Computed values

crystal & case & theory & remark & result \\
\hline
low-density a-InGaZnO4 (ρ = 4.75 g/cm³) & O atom (bonded to 1 Ga and 2 Zn at 1.80 to 2.01 Å), defect-free, quenched sample 6 & DFT-r2SCAN & such values missed their lab check; a learned potential made the glass & ¹⁷O quadrupolar coupling constant C_Q 4.03 MHz; EFG asymmetry parameter η 0.47 \\
amorphous In-Ga-Zn oxide (In:Ga:Zn = 2:3:1) & O atom (bonded to 2 In, 1 Ga and 1 Zn at 1.96 to 2.48 Å), defect-free, quenched sample 2 & HSE06 on r²SCAN geometries & such values missed their lab check; a learned potential made the glass & ¹⁷O quadrupolar coupling constant C_Q 3.75 MHz \\
amorphous form of Ga2O3 & O atom (bonded to 3 Ga at 1.84 to 1.90 Å) (the higher in coupling of 2 such), defect-free, quenched sample 1 & LAK on r²SCAN geometries & such values missed their lab check; a learned potential made the glass & ¹⁷O quadrupolar coupling constant C_Q 5.07 MHz \\
amorphous In-Ga-Zn oxide (In:Ga:Zn = 1:3:2) & O atom (bonded to 1 In and 2 Ga; 3.33 Å from the defect) at an O vacancy (charge 0; the missing O was bonded to 2 In, 1 Ga and 1 Zn; nearest metals In at 1.4 Å, Ga at 1.6 Å, In at 2.5 Å, Zn at 2.6 Å and Ga at 3.7 Å) & LAK on r²SCAN geometries & such values missed their lab check; a learned potential made the glass & ¹⁷O quadrupolar coupling constant C_Q 4.11 MHz \\
amorphous In-Ga-Zn oxide (In:Ga:Zn = 4:2:3) & O atom (bonded to 1 In and 1 Ga at 1.78 to 2.05 Å), defect-free, quenched sample 4 & DFT-r2SCAN & such values missed their lab check; a learned potential made the glass & ¹⁷O quadrupolar coupling constant C_Q 4.88 MHz; EFG asymmetry parameter η 0.56 \\